compound & symmetry & system & functional & electron affinity [eV] \\
\hline
MgTe & Fm-3m & (001) surface, 11.9 Å film & HSEsol & 4.2 \\